Calculated properties

| Crystal | Symmetry | Case | Method | Remark | Result |
|---|---|---|---|---|---|
| missing O atom with 2 F atoms added, near the boundary of monoclinic HfO$_2$(001) on amorphous SiO$_2$ | - | 0.7 Å inside the m-HfO$_2$ layer, measured from interface 1 | r²SCAN | one site in one model; not checked against measurements | passivation reaction energy (negative if exothermic) exchanging atoms with F2 molecules (Fermi level at mid-gap of monoclinic HfO2) -8.53 eV; passivation reaction energy (negative if exothermic) from 2 HF, releasing H2 (Fermi level at mid-gap of monoclinic HfO2) -2.90 eV |
| substitutional nitrogen (N_O) with additional hydrogen near the a-Al$_2$O$_3$/a-InGa$_3$Zn$_2$O$_8$ heterointerface | - | 6.3 Å deep in a-InGa$_3$Zn$_2$O$_8$, measured from interface 1 | HSE | one site in one model; one charge is only metastable; the passivant doesn't stay bonded at the defect; includes a wider rearrangement of the stack; an unsure charge correction; this method missed its lab check | +4/+3 trap level above the valence band edge of amorphous InGa$_3$Zn$_2$O$_8$ 4.51 eV |
| polar Pca2_1 Hf$_{0.5}$Zr$_{0.5}$O$_2$(001) slab between the Ti faces of two TiN(111) electrodes shorted together | - | 8 cation planes, ordered alloy model, TiN in the rock-salt structure strained to fit the film, abrupt interfaces with a single polar domain, P counted from cubic fluorite, top-interface first electrode plane with its metal swapped for Mo, polarized away from the top interface | spin-polarized r2SCAN+rVV10 on geometries relaxed without spin | the same calculation in HSE06 missed its lab check; the film became distorted at an interface | Φ$_n$ (P pointing away from the interface) 1.36 eV; φ$_{Bn}$ at the interface where P points from the film into the electrode 0.39 eV; p-type SBH (polarization away from the interface) 3.21 eV; hole barrier Φ$_h$ at the interface with positive bound polarization charge 4.18 eV |
| diffusion of Co through the fcc Ir lattice | - | - | RPBE | the same calculation in r2SCAN missed its lab check | overall diffusion activation energy (migration plus any defect formation) 3.81 eV |
| amorphous phase of In-Ga-Zn-O with 3:1:1 cation stoichiometry | - | Ga atom (bonded to 4 O; 3.98 Å from the defect) at interstitial H (charge -1; as H on metal; nearest metals Zn at 1.6 Å, In at 1.9 Å, In at 3.0 Å, In at 3.4 Å and In at 3.5 Å) | HSE06 on r2SCAN geometries | such values missed their lab check; a learned potential made the glass; usually not the lowest form at this charge | ⁷¹Ga quadrupole coupling constant (C_Q) 10.5 MHz |
| reaction WOCl4* + Si* → WOCl3* + SiCl* on Si-terminated tetragonal WSi2(112) precovered with 12.1 O per nm² | - | simulation cell of 1.24 nm² in the surface plane | RPBE//rev-vdW-DF2 | the surface itself rearranges; it may split as it lands; the layer rearranges into a higher form than its reference, and a lower one may exist; the barrier may be far too high, as the path may not begin at the reactant's lowest pose; may include a further rebuilding of the surface; a lower path may have been missed | activation barrier with respect to the separately adsorbed reactants 5.51 eV |
| gaseous Pd(CO)4 | - | name: tetracarbonylpalladium | G0W0@ωB97X-D3(BJ)//ωB97X-D3(BJ) | not checked against measurements | ionization energy of occupied level 7, counted from the highest, degenerate levels grouped 35.4 eV |
| an S vacancy with added 2 H near the interface of amorphous Al2O3 on monolayer MoS2 | - | 1.5 Å into the monolayer MoS2 from interface 1 | r2SCAN+rVV10 | one site in one model; the same calculation in HSE06 missed its lab check | thermodynamic charge transition level ε(+2/+1) relative to the valence band maximum of monolayer MoS$_2$ 0.54 eV; thermodynamic charge transition level ε(+1/0) relative to the valence band maximum of monolayer MoS$_2$ 1.01 eV |
| aqueous cleavage of the Si-C bond of Si(OH)-CH2 at a corner of the cage Si4(CH2)6, whose other corners bear H (a cluster model of SiC) by acid hydrolysis with H3O⁺ | - | microsolvated by 3 additional H2O, c(etchant) = 1 mol/L, dissociative path | ωB97M-V/SMD//B3LYP-D4 | this method missed its lab check; probably too high, as the hydronium must stay beside the bond | electronic energy ΔE of the prereaction complex referenced to the free reactants -36.7 kJ mol⁻¹; electronic energy of the first transition state relative to the separated reactants (Si-C breaks and 3 H transfers) 98.1 kJ/mol; electronic energy of the intermediate relative to the separated reactants (with the bond broken and nothing in its place) 15.4 kJ/mol; ΔE$_{elec}$ of the product complex vs. separated reactants -102.1 kJ mol⁻¹ |
| amorphous In-Ga oxide (In:Ga = 1:1) | - | O atom (bonded to 3 Ga; 2.98 Å from the defect) at interstitial H (charge +1; as a hydroxyl; nearest metals Ga at 2.5 Å, In at 2.6 Å, Ga at 2.6 Å, Ga at 2.7 Å and In at 2.8 Å) | HSE06 on r2SCAN geometries | such values missed their lab check; a learned potential made the glass; includes a lasting rearrangement of the glass | ¹⁷O QCC (C_Q) 5.61 MHz |
| amorphous Ga-Zn oxide (Ga:Zn = 1:2) | - | Zn atom (bonded to 4 O; 3.77 Å from the defect) at interstitial H (charge +1; as a hydroxyl; nearest metals Ga at 2.5 Å, Zn at 2.5 Å, Zn at 2.8 Å, Ga at 3.0 Å and Zn at 3.3 Å) | LAK on r2SCAN geometries | such values missed their lab check; a learned potential made the glass; includes a lasting rearrangement of the glass | zinc-67 quadrupolar coupling C_Q 28.9 MHz |
| gas-phase ligand exchange Rh(acac)(cod) + AlH(CH3)2 → RhH(cod) + Al(acac)(CH3)2 | - | acac: acetylacetonate, cod: 1,5-cyclooctadiene | PBE0-D3(BJ) on a saddle from the learned potential OrbMol-v2 | not checked against measurements; DFT didn't confirm this saddle | TS electronic energy relative to the isolated reactants (singlet surface, step 2 of 2) -121.0 kJ mol⁻¹ |
| Mo solute at the Σ9 (114)[1$\bar{1}$0] STGB in bcc W | - | on W sites, solute coverage 1.17 atoms/nm² | PBEsol + spin-orbit coupling + Landauer transport | the same calculation in r2SCAN missed its lab check on pure metals' clean boundaries; may not be converged | additional specific resistance due to the solute -0.020 fΩ m²; area-normalized resistance 1.58 fΩ m²; R̄ 56.0 %; areal Landauer conductance 0.3546 ×10¹⁵ S/m² |
| nitrogen on the oxygen site near the interface of a-HfO$_2$ on a-InGaZn$_4$O$_7$ | - | mixed Ga/In/Zn coordination (1/1/2), 6.5 Å inside a-InGaZn$_4$O$_7$ from interface 2 | HSE | one site in one model; a metastable level; the glass itself may hold the carrier; includes a wider rearrangement of the stack; not converged with the cell's size; an unsure charge correction; this method missed its lab check; includes rebonding | mass-weighted displacement ΔQ between charge states +4 and +3 13.2 amu^½ Å |
| one Ti atom on free-standing pristine monolayer MoS$_2$ in the 1H phase, under 4% biaxial tension | - | - | HSE06+rVV10 on r2SCAN+rVV10 geometries | the same calculation in r2SCAN+rVV10 missed its lab check | E$_{ads}$ at the most favorable site, referenced to the isolated atom, positive for binding 3.64 eV |
| 4H-carborundum | - | defect pair of Si-site Mg and C-site Cl, 4H polytype, charge 0, spin 1/2, on the hexagonal site of C and the quasi-cubic site of Si, about C1 symmetry, nucleus: Cl with 3 Si at 2.21 to 2.47 Å and 1 Mg at 2.32 Å, part of the defect, 2.47 Å from the atom with the most spin | PBEsol on HSE06 geometries | the sign means little, as η is near 1 | eQV_zz/h for ³⁵Cl 17.8 MHz |
| gaseous GaH3(PMe3) | - | name: trihydrido(trimethylphosphine)gallium | binary-encounter-Bethe (BEB) theory on G0W0 levels//ωB97X-D3(BJ) | this method missed its lab check | σ$_{max}$ (total electron-impact ionization) 17.7 Å² |
| wurtzite GaN | P63mc | Si on Ga's site next to interstitial N, charge +1, spin 1/2, about Cs symmetry, nucleus: Ga with 4 N at 1.93 to 1.95 Å, 4.55 Å from the atom with the most spin, mean of 2 alike | PBEsol on HSE06 geometries | - | ⁶⁹Ga nuclear quadrupole coupling eQV_zz/h -5.36 MHz; site spin magnetisation (Voronoi-cell integration) 0.003 electrons |
| gaseous silicon tetraiodide (SiI4) | - | I atom (bonded to Si; one of 4 alike), in the isolated-molecule limit | all-electron r2SCAN ΔSCF on r2SCAN+rVV10 geometries | - | I 3d5/2 core-electron binding energy shift (ΔCEBE) relative to I bound to H in an isolated HI molecule -0.94 eV |
| a shorted capacitor of wurtzite Al0.67Sc0.33N (0001) between W(110) electrodes | - | 8 cation planes thick, ordered alloy with zigzag chains of the rarer cation, bcc W strained to fit the film, abrupt single-domain model, with 2/3 N added for each outermost cation at its top interface, polarized toward the top interface, planes counted from the interface that the polarization points away from | r2SCAN+rVV10 | not checked against measurements | layer-projected DOS at the Fermi energy, cation layer 7 0.0036 per eV per cation; layer-projected DOS at the Fermi energy, cation layer 8 0.029 per eV per cation |
| the reaction Ru(C2H5)Cp(CO)2* → Ru(C2H5)Cp(CO)* + CO* on Ru(10-15) precovered with 8.9 CO per nm² | - | 1.69 nm² cell | rev-vdW-DF2 | - | d(Ru–C) at the transition state for the bond being cleaved 2.72 angstrom; ν$_{imag}$ of the transition state (magnitude, slab frozen) 196 cm⁻¹; Bader charge on the adsorbate in the transition state (net) -0.56 e; ΔZPE‡ (forward) -0.04 eV |
| bare C54-TiSi2(001) | - | N atom (bonded to C and W, and to Ti of the surface) of intact adsorbed W(NtBu)2(NMe2)2, coverage 0.64 per nm² | r2SCAN ΔSCF on r2SCAN+rVV10 geometries | not checked against measurements; the thin slab distorts; the surface is metastable, as it has a lower form; partly dissociated, with a bond stretched by over 18%; a bond of the surface opens | core-level N 1s binding-energy shift (relative to N bonded to C and W in gaseous W(NtBu)2(NMe2)2, after adding the adsorbate-free surface's work function) -1.95 eV; initial-state part of the N 1s shift (relative to N bonded to C and W in gaseous W(NtBu)2(NMe2)2, after adding the adsorbate-free surface's work function) 0.31 eV; final-state (screening) part of the N 1s shift (relative to N bonded to C and W in gaseous W(NtBu)2(NMe2)2, after adding the adsorbate-free surface's work function) -2.26 eV |
| MoSi2 | I4/mmm | free-standing 2.94 nm thick (110) film, 13 atomic layers, with 5.6 N atoms/nm² adsorbed in an ordered layer on the top face | PBEsol on rescaled r2SCAN geometries | - | N(E$_F$) per atom of the conductor 0.167 states/(eV atom) |
| gaseous SiI | - | name: iodosilylidyne radical | binary-encounter-Bethe (BEB) theory on G0W0 levels//ωB97X-D3(BJ) | not checked against measurements | σ$_{ion}$ (total, electron impact, 50 eV) 10.0 Å²; σ$_{ion}$ (total, electron impact, 70 eV) 9.58 Å²; σ$_{ion}$ (total, electron impact, 100 eV) 8.57 Å²; σ$_{ion}$ (total, electron impact, 200 eV) 6.03 Å²; σ$_{ion}$ (total, electron impact, 500 eV) 3.23 Å²; σ$_{ion}$ (total, electron impact, 1000 eV) 1.89 Å² |
| amorphous In-Ga-Zn oxide (In:Ga:Zn = 4:1:1) | - | In atom (bonded to 6 O at 2.10 to 2.44 Å), defect-free, quenched sample 6 | LAK on r2SCAN geometries | such values missed their lab check, which had only other elements; a learned potential made the glass | nuclear quadrupole interaction constant C_Q(¹¹⁵In) -121 MHz |
| zinc-blende Ge$_{0.5}$Si$_{0.5}$ | - | Si-site Au, modeled as ordered, charge state q = +1, no phonon scattering by electrons or holes | PBEsol (partly with r2SCAN force constants) + T-matrix and Boltzmann transport | the same calculation in r2SCAN missed its lab check on dopants that give free carriers; rough, as its electronic state depends on the k-points; the real, disordered material conducts heat much less well; the force constants are rough | κ$_L$ at 300 K with 1 × 10¹⁷ defects/cm³ 104 W/(m K); κ$_L$ at 300 K with 1 × 10¹⁸ defects/cm³ 84.0 W/(m K); 300 K lattice thermal conductivity at a defect density of 1E19 cm-3 51.1 W/(m K); lattice thermal conductivity κ$_L$ (300 K, 1e20 defects/cm³) 18.4 W/(m K) |
| amorphous indium gallium oxide with an atomic In:Ga ratio of 3:1 | - | O atom (bonded to 4 In at 2.11 to 2.22 Å), undefected host, quenched structure no. 7 | LAK on r2SCAN geometries | such values missed their lab check; a learned potential made the glass | ¹⁷O QCC (C_Q) 0.98 MHz |
| INT2, aqueous Si–N bond cleavage of silicon nitride cluster SiF$_3$–NHSi(NH$_2$)$_3$ by HF with H$_3$O⁺ | - | 3 further explicit waters, etchant at 1 mol/L, its parts already together, associative path; at this point: adduct | ωB97M-V/SMD//B3LYP-D4 | - | WBI of the Si–N bond to the leaving group 0.47; intrinsic atomic orbital (IAO) charge on the Si center 2.07 e; charge of the departing N atom in the intrinsic atomic orbital basis -0.98 e |
| a bilayer of PtSSe (S-Pt-Se from the bottom) on PtS2 in AbC BcA stacking | - | sites lettered from the bottom, anions in capitals, strained to a common lattice | rev-vdW-DF2 | not checked against measurements | out-of-plane potential difference (top minus bottom, in vacuum) 697.5 mV; in-plane rigid-layer mode frequency 12.9 cm⁻¹; rigid-layer breathing mode frequency 29.8 cm⁻¹ |
| gaseous ZnCl2(SMe2) | - | name: dichloro(dimethyl sulfide)zinc | binary-encounter-Bethe (BEB) theory on G0W0 levels//ωB97X-D3(BJ) | not checked against measurements | rate coefficient for ionization by electron impact (Maxwell–Boltzmann distribution, k_BT_e = 2 eV) 4.3e-16 m³/s; rate coefficient for ionization by electron impact (Maxwell–Boltzmann distribution, k_BT_e = 3 eV) 3.8e-15 m³/s; rate coefficient for ionization by electron impact (Maxwell–Boltzmann distribution, k_BT_e = 5 eV) 2.5e-14 m³/s; rate coefficient for ionization by electron impact (Maxwell–Boltzmann distribution, k_BT_e = 10 eV) 1.3e-13 m³/s |
| short-circuited stack of SrO-ended SrRuO$_3$(001) bottom electrode, tetragonal P4mm BaTiO$_3$ (001) film and SrO-ended SrMoO$_3$(001) top electrode | - | 17 cation planes thick, ending in TiO2, cubic perovskite SrRuO3 and cubic perovskite SrMoO3 strained to fit the film, abrupt single-domain model, polarized away from the top interface, reached by spontaneous reversal from the opposite polarity, planes counted from the interface that the polarization points away from | r2SCAN+rVV10 | not checked against measurements | layer-projected DOS at the Fermi energy, cation layer 7 1.7e-05 per eV per cation; layer-projected DOS at the Fermi energy, cation layer 8 2e-07 per eV per cation; layer-projected DOS at the Fermi energy, cation layer 9 3.8e-06 per eV per cation; layer-projected DOS at the Fermi energy, cation layer 10 1.4e-07 per eV per cation; layer-projected DOS at the Fermi energy, cation layer 11 2.5e-05 per eV per cation; layer-projected DOS at the Fermi energy, cation layer 12 1.7e-06 per eV per cation |
| an S vacancy with added H near the interface of amorphous SiO2 on monolayer MoS2 | - | 1.5 Å into the monolayer MoS2 from interface 1 | HISS | one site in one model; shallow levels aren't counted | energetically favoured charge state with the Fermi level at the valence-band maximum of single-layer MoS$_2$ 1 e; thermodynamically stable charge state q at E$_F$ = E$_c$ of monolayer MoS$_2$ -1 e |